Computed values

r²SCAN run on orthorhombic Cu₄GaPu (Cmmm) finished: formation energy from the elements = -0.20 eV/atom
r²SCAN run on (101̄1)-oriented hexagonal Ir₂Si₃ surface (P6₃/mmc) finished: surface formation energy = 1.60 J m-2
the study of a defect (r2SCAN+rVV10, against HSE06's band edges) run on spinel MgSc₂Se₄ (Fd3̄m), interstitial H finished: mid-gap defect formation energy in the most favourable chemical-potential limit = 1.64 eV
r2SCAN+rVV10 run on tetragonal MgMnTe₂ (P4̄m2) finished: rigidity modulus = 12 GPa, Young's modulus (Y) = 34 GPa
r2SCAN+rVV10 run on hexagonal As₂SSc₆ (P6̄2m) finished: cell volume per atom = 18.9 Å^3/atom
GW (G0W0 from r2SCAN) run on rhombohedral CMgN₂ (R3̄m), start: r²SCAN finished: theoretical energy band gap = 6.73 eV
r2SCAN+rVV10 run on rhombohedral I₆Li₂Tc (R3̄) finished: electron density-of-states effective mass = 5.02 m_0, density of states effective mass of holes m_dh = 1.81 m_0, closest approach in energy of the next band to the lowest conduction band in the vicinity of the CBM = 0.01 eV, electron effective mass in the lightest direction = 2.83 m_0, heaviest principal electron mass = 4.11 m_0, energy separation between the CBM and the opposite-spin conduction band edge = 0.00 eV
r²SCAN run on CaSmGa (P63/mmc), (11-24) surface finished: WF = 3.04 eV
r2SCAN+rVV10 run on trigonal Bi₄Pt₃Te₂ (P3) finished: rigidity modulus = 40 GPa, Young's modulus (Y) = 105 GPa
r2SCAN+rVV10 run on trigonal Ag₂LaRbSb₂ (P3̄m1) finished: formation energy from the elements = -0.72 eV/atom
GGA-PBEsol run on Ba3Al2Sn2 (Immm), (001) surface finished: surface formation energy = 0.30 J m-2
HSEsol run on triclinic Ag₈Bi₇Cl₄₀K₈Rh (P1̄) finished: cell volume per atom = 29.6 Å^3/atom
r²SCAN run on (101̄0)-oriented hexagonal BaF₂ surface (remark: perhaps lowered by a distortion) finished: surface formation energy = 0.39 J m-2; vs experimental value: BaF2 (Fm-3m): surface energy 0.28 J/m² (experimental)
r²SCAN run on (112̄1)-oriented hexagonal AuMgTm surface (P6̄2m) finished: r2SCAN-calculated energy of nondissociative adsorption of H₂ = -0.15 eV
HSE06+TS (on r2SCAN+rVV10's structures) run on rhombohedral AlAsO₃ (R3̄), scheme: MBD-FI, parts: layers finished: E_exf (HSE06+TS) = 21.3 meV/Å²
r²SCAN run on (101̄)-oriented monoclinic Cs₂NaO₄V surface (P2₁/m) finished: E_vac − E_VBM (semilocal DFT) = 4.31 eV, electron affinity χ from a semilocal functional = -0.06 eV
the study of doping limits (r2SCAN, against HSE06's band edges) run on B₂O₃-I finished: n-type pinning energy below the CBM = 1.61 eV, p-type doping limit relative to the valence band maximum = 1.03 eV
GGA-PBEsol run on triclinic N₉ScTi₉ (P1̄) finished: formation energy from the elements = -1.88 eV/atom
r²SCAN run on Gd16Bi15AlO48 (R3) finished: cell volume per atom = 15.5 Å^3/atom
r2SCAN+rVV10 run on Cd3ZnSe4 (I-42m) finished: formation energy from the elements = -0.75 eV/atom
r²SCAN run on Ti3SiN2 (P63/mmc), (10-10) surface finished: surface formation energy = 1.63 J m-2
r²SCAN run on (0001)-oriented rhombohedral BaK surface (R3̄m) finished: surface formation energy = 0.11 J m-2
r²SCAN run on NaMgN (P4/nmm), neutral N vacancy, N-rich finished: E_form = 2.45 eV
r2SCAN+U run on tetragonal Ba₂₄O₄₀TiV₇ (I4̄m2) finished: cell volume per atom = 17.5 Å^3/atom
derived from HSE06, and from the study of self-trapping (r2SCAN+rVV10, with the carrier's self-interaction removed), with any spin-orbit correction run on monoclinic InNa₃S₃ (C2/c) finished: theoretical E_g (incl. any SOC shift) − STH level depth = 2.20 eV
r²SCAN run on (213̄1)-oriented rhombohedral Ni₃Pt₄ surface (R3) finished: surface formation energy = 1.73 J m-2
r²SCAN run on (221̄)-oriented monoclinic ordered Cs₂Mg₀.₁₂₅Hg₀.₈₇₅IBr₃ surface (Cm) finished: surface formation energy = 0.09 J m-2
r2SCAN0 run on BaBiHf7O16 (P1) finished: theoretical minimum direct band gap = 3.33 eV, ρ = 9.65 g/cm^3, energy relative to the most stable decomposition products = 105 meV atom⁻¹
r2SCAN+rVV10 run on Mg3CdTe4 (P-43m) finished: ρ = 4.29 g/cm^3, energy relative to the most stable decomposition products = 2 meV atom⁻¹, cohesive energy = 3.00 eV/atom
r²SCAN run on monoclinic FO₃TiY (C2/m) finished: bulk modulus = 93 GPa
r2SCAN+U run on triclinic FeO₄V (P1̄) finished: magnetization M = 0.00 μB/atom
r²SCAN run on triclinic Bi₃O₇Sb (P1̄) finished: formation energy from the elements = -1.42 eV/atom